compound  space group  method  remark  ΔEf [eV atom⁻¹]
HfAu4Al  Cmmm  PET-MAD-S 1.6 (machine-learned potential)  -  -0.47
CaLiLuIn  F-43m  SevenNet-l3i5 (machine-learned potential)  -  -0.26
CaHfSb2  R3m  AM05  -  -0.70
Hf3Se4Te2  P-3m1  HSE06+D3(BJ)  -  -1.34
CuYIn  P63/mmc  DFT (r2SCAN)  -  -0.46
Mg2TiNbO6  R3  DFT-PBEsol  -  -2.81
Ca2PSb2  Immm  DFT-PBEsol  -  -0.77
HfSeH2  R3m  hybrid DFT (HSE06)  -  -0.86
CoPt5Cu6  P-62m  hybrid DFT (HSE06)  doubtful  -0.21
MgZnTe2  Pmn21  OFR2  -  -0.69
Sr2InTaO6  C2/m  DFT-PBEsol  -  -2.79
Hg4SeTe3  I-42m  PET-OMAD-S (machine-learned potential)  -  -0.15
LiCdIrH6  F-43m  PET-MAD-S 1.6 (machine-learned potential)  -  -0.26
Al6P5Sb  P3m1  PET-OMat-S (machine-learned potential)  -  -0.50
Ca2NiPtGa  Imm2  DFT-PBEsol  -  -0.65
PbZn4Se5  Imm2  DFT (LDA)  -  -0.55
Cs2AgInCl6 double perovskite  Fm-3m  DFT-PBEsol  -  -1.45
ZrClBr2  Ama2  OFR2  doubtful: it includes the strain energy of another functional's geometry  -1.76
Sn5GeAs6  Cm  MS1  doubtful: it includes the strain energy of another functional's geometry  -0.03
LaHfNO2  I212121  vdW-DF-cx  -  -3.13
GaAlP2  P-4m2  mBEEF  -  -0.61
Hf2GeN  P63/mmc  SevenNet-l3i5 (machine-learned potential)  -  -1.26
Ti3S  R-3c  MS1  -  -0.58
Ni8AgAu  P2/m  DFT (LDA)  doubtful: it includes the strain energy of another functional's geometry  0.20
BaLaTi2O6  P4/mmm  optPBE-vdW  -  -3.48
CuAgBr2Cl2  C2  r2SCAN+D3(BJ)  not the ground state; doubtful  -0.59
Ca3ZnAl3Ge2  P-62m  r2SCAN+SOC  -  -0.51
CdGaAsS  R3m  DFT (r2SCAN)  -  -0.62
MnGe2SeTe2  P3m1  SCAN+rVV10  not the ground state  -0.23
La2InS4Cl  C2/m  DFT-PBEsol  -  -1.75
CsLi2AsBr6  R-3  DFT-PBEsol  -  -1.31
SnHg2ZnTe4  Pmm2  DFT (r2SCAN)  -  -0.20